Relaxed structures from a DFT study of VAl3 (I4/mmm); D022 structure, in tension along [110]

They can include metastable forms, forms that only their symmetry keeps from distorting, and reference structures, such as a clean host or a free molecule. Many lattices were held, and may come from another functional.

The crystal (VAl3), relaxed in r2SCAN with its tensile strain held at 1% and its other strains free:
{"group": "Fmmm", "cell": {"a": 5.289, "b": 5.345, "c": 8.221}, "sites": [["Al", "4b", 0, 0, 0.5], ["Al", "8f", 0.25, 0.25, 0.25], ["V", "4a", 0, 0, 0]]}

The crystal (VAl3), relaxed in r2SCAN with its tensile strain held at 2.5% and its other strains free:
{"group": "Fmmm", "cell": {"a": 5.286, "b": 5.424, "c": 8.199}, "sites": [["Al", "4b", 0, 0, 0.5], ["Al", "8f", 0.25, 0.25, 0.25], ["V", "4a", 0, 0, 0]]}

The crystal (VAl3), relaxed in r2SCAN with its tensile strain held at 5% and its other strains free:
{"group": "Fmmm", "cell": {"a": 5.278, "b": 5.556, "c": 8.162}, "sites": [["Al", "4b", 0, 0, 0.5], ["Al", "8f", 0.25, 0.25, 0.25], ["V", "4a", 0, 0, 0]]}

The crystal (VAl3), relaxed in r2SCAN with its tensile strain held at 7.5% and its other strains free:
{"group": "Fmmm", "cell": {"a": 5.273, "b": 5.689, "c": 8.124}, "sites": [["Al", "4b", 0, 0, 0.5], ["Al", "8f", 0.25, 0.25, 0.25], ["V", "4a", 0, 0, 0]]}

The crystal (VAl3), relaxed in r2SCAN with its tensile strain held at 10% and its other strains free:
{"group": "Fmmm", "cell": {"a": 5.267, "b": 5.821, "c": 8.085}, "sites": [["Al", "4b", 0, 0, 0.5], ["Al", "8f", 0.25, 0.25, 0.25], ["V", "4a", 0, 0, 0]]}

The crystal (VAl3), relaxed in r2SCAN with its tensile strain held at 12.5% and its other strains free:
{"group": "Fmmm", "cell": {"a": 5.265, "b": 5.953, "c": 8.043}, "sites": [["Al", "4b", 0, 0, 0.5], ["Al", "8f", 0.25, 0.25, 0.25], ["V", "4a", 0, 0, 0]]}

The crystal (VAl3), relaxed in r2SCAN with its tensile strain held at 15% and its other strains free:
{"group": "Fmmm", "cell": {"a": 5.26, "b": 6.086, "c": 7.995}, "sites": [["Al", "4b", 0, 0, 0.5], ["Al", "8f", 0.25, 0.25, 0.25], ["V", "4a", 0, 0, 0]]}

The crystal (VAl3), relaxed in r2SCAN with its tensile strain held at 20% and its other strains free:
{"group": "Fmmm", "cell": {"a": 5.253, "b": 6.35, "c": 7.867}, "sites": [["Al", "4b", 0, 0, 0.5], ["Al", "8f", 0.25, 0.25, 0.25], ["V", "4a", 0, 0, 0]]}

The crystal (VAl3), relaxed in r2SCAN with its tensile strain held at 22.5% and its other strains free:
{"group": "Fmmm", "cell": {"a": 5.251, "b": 6.483, "c": 7.762}, "sites": [["Al", "4b", 0, 0, 0.5], ["Al", "8f", 0.25, 0.25, 0.25], ["V", "4a", 0, 0, 0]]}

The crystal (VAl3), relaxed in r2SCAN with its tensile strain held at 17.5% and its other strains free:
{"group": "Fmmm", "cell": {"a": 5.256, "b": 6.218, "c": 7.938}, "sites": [["Al", "4b", 0, 0, 0.5], ["Al", "8f", 0.25, 0.25, 0.25], ["V", "4a", 0, 0, 0]]}

The crystal (VAl3), relaxed in PBEsol with its tensile strain held at 1% and its other strains free:
{"group": "Fmmm", "cell": {"a": 5.286, "b": 5.343, "c": 8.236}, "sites": [["Al", "4a", 0, 0, 0], ["Al", "8f", 0.25, 0.25, 0.25], ["V", "4b", 0, 0, 0.5]]}

The crystal (VAl3), relaxed in PBEsol with its tensile strain held at 2.5% and its other strains free:
{"group": "Fmmm", "cell": {"a": 5.282, "b": 5.422, "c": 8.215}, "sites": [["Al", "4a", 0, 0, 0], ["Al", "8f", 0.25, 0.25, 0.25], ["V", "4b", 0, 0, 0.5]]}

The crystal (VAl3), relaxed in PBEsol with its tensile strain held at 5% and its other strains free:
{"group": "Fmmm", "cell": {"a": 5.273, "b": 5.554, "c": 8.179}, "sites": [["Al", "4a", 0, 0, 0], ["Al", "8f", 0.25, 0.25, 0.25], ["V", "4b", 0, 0, 0.5]]}

The crystal (VAl3), relaxed in PBEsol with its tensile strain held at 7.5% and its other strains free:
{"group": "Fmmm", "cell": {"a": 5.268, "b": 5.686, "c": 8.144}, "sites": [["Al", "4a", 0, 0, 0], ["Al", "8f", 0.25, 0.25, 0.25], ["V", "4b", 0, 0, 0.5]]}

The crystal (VAl3), relaxed in PBEsol with its tensile strain held at 10% and its other strains free:
{"group": "Fmmm", "cell": {"a": 5.258, "b": 5.819, "c": 8.104}, "sites": [["Al", "4a", 0, 0, 0], ["Al", "8f", 0.25, 0.25, 0.25], ["V", "4b", 0, 0, 0.5]]}

The crystal (VAl3), relaxed in PBEsol with its tensile strain held at 12.5% and its other strains free:
{"group": "Fmmm", "cell": {"a": 5.257, "b": 5.951, "c": 8.066}, "sites": [["Al", "4a", 0, 0, 0], ["Al", "8f", 0.25, 0.25, 0.25], ["V", "4b", 0, 0, 0.5]]}

The crystal (VAl3), relaxed in PBEsol with its tensile strain held at 15% and its other strains free:
{"group": "Fmmm", "cell": {"a": 5.25, "b": 6.083, "c": 8.018}, "sites": [["Al", "4a", 0, 0, 0], ["Al", "8f", 0.25, 0.25, 0.25], ["V", "4b", 0, 0, 0.5]]}

The crystal (VAl3), relaxed in PBEsol with its tensile strain held at 20% and its other strains free:
{"group": "Fmmm", "cell": {"a": 5.24, "b": 6.348, "c": 7.897}, "sites": [["Al", "4a", 0, 0, 0], ["Al", "8f", 0.25, 0.25, 0.25], ["V", "4b", 0, 0, 0.5]]}

The crystal (VAl3), relaxed in PBEsol with its tensile strain held at 22.5% and its other strains free:
{"group": "Fmmm", "cell": {"a": 5.238, "b": 6.48, "c": 7.784}, "sites": [["Al", "4a", 0, 0, 0], ["Al", "8f", 0.25, 0.25, 0.25], ["V", "4b", 0, 0, 0.5]]}

The crystal (VAl3), relaxed in PBEsol with its tensile strain held at 17.5% and its other strains free:
{"group": "Fmmm", "cell": {"a": 5.244, "b": 6.215, "c": 7.962}, "sites": [["Al", "4a", 0, 0, 0], ["Al", "8f", 0.25, 0.25, 0.25], ["V", "4b", 0, 0, 0.5]]}

The crystal (VAl3), relaxed in RPBE with its tensile strain held at 1% and its other strains free:
{"group": "Fmmm", "cell": {"a": 5.362, "b": 5.419, "c": 8.348}, "sites": [["Al", "4b", 0, 0, 0.5], ["Al", "8f", 0.25, 0.25, 0.25], ["V", "4a", 0, 0, 0]]}

The crystal (VAl3), relaxed in RPBE with its tensile strain held at 2.5% and its other strains free:
{"group": "Fmmm", "cell": {"a": 5.356, "b": 5.5, "c": 8.328}, "sites": [["Al", "4b", 0, 0, 0.5], ["Al", "8f", 0.25, 0.25, 0.25], ["V", "4a", 0, 0, 0]]}

The crystal (VAl3), relaxed in RPBE with its tensile strain held at 5% and its other strains free:
{"group": "Fmmm", "cell": {"a": 5.348, "b": 5.634, "c": 8.293}, "sites": [["Al", "4b", 0, 0, 0.5], ["Al", "8f", 0.25, 0.25, 0.25], ["V", "4a", 0, 0, 0]]}

The crystal (VAl3), relaxed in RPBE with its tensile strain held at 7.5% and its other strains free:
{"group": "Fmmm", "cell": {"a": 5.339, "b": 5.768, "c": 8.257}, "sites": [["Al", "4b", 0, 0, 0.5], ["Al", "8f", 0.25, 0.25, 0.25], ["V", "4a", 0, 0, 0]]}

The crystal (VAl3), relaxed in RPBE with its tensile strain held at 10% and its other strains free:
{"group": "Fmmm", "cell": {"a": 5.332, "b": 5.902, "c": 8.22}, "sites": [["Al", "4b", 0, 0, 0.5], ["Al", "8f", 0.25, 0.25, 0.25], ["V", "4a", 0, 0, 0]]}

The crystal (VAl3), relaxed in RPBE with its tensile strain held at 12.5% and its other strains free:
{"group": "Fmmm", "cell": {"a": 5.325, "b": 6.036, "c": 8.18}, "sites": [["Al", "4b", 0, 0, 0.5], ["Al", "8f", 0.25, 0.25, 0.25], ["V", "4a", 0, 0, 0]]}

The crystal (VAl3), relaxed in RPBE with its tensile strain held at 15% and its other strains free:
{"group": "Fmmm", "cell": {"a": 5.319, "b": 6.171, "c": 8.136}, "sites": [["Al", "4b", 0, 0, 0.5], ["Al", "8f", 0.25, 0.25, 0.25], ["V", "4a", 0, 0, 0]]}

The crystal (VAl3), relaxed in RPBE with its tensile strain held at 20% and its other strains free:
{"group": "Fmmm", "cell": {"a": 5.308, "b": 6.439, "c": 8.017}, "sites": [["Al", "4b", 0, 0, 0.5], ["Al", "8f", 0.25, 0.25, 0.25], ["V", "4a", 0, 0, 0]]}

The crystal (VAl3), relaxed in RPBE with its tensile strain held at 22.5% and its other strains free:
{"group": "Fmmm", "cell": {"a": 5.305, "b": 6.573, "c": 7.904}, "sites": [["Al", "4b", 0, 0, 0.5], ["Al", "8f", 0.25, 0.25, 0.25], ["V", "4a", 0, 0, 0]]}

The crystal (VAl3), relaxed in RPBE with its tensile strain held at 17.5% and its other strains free:
{"group": "Fmmm", "cell": {"a": 5.313, "b": 6.305, "c": 8.079}, "sites": [["Al", "4b", 0, 0, 0.5], ["Al", "8f", 0.25, 0.25, 0.25], ["V", "4a", 0, 0, 0]]}
